* rhombohedral KClF$_{6}$ (space group R-3): r2SCAN+D3(BJ) reciprocal of the direction-averaged inverse hole effective mass 4.043 m0
* tetragonal Zn-Cu compound Zn$_{2}$Cu (space group P4/nmm): DFT (PBEsol) average volume per atom 12.9 A^3/atom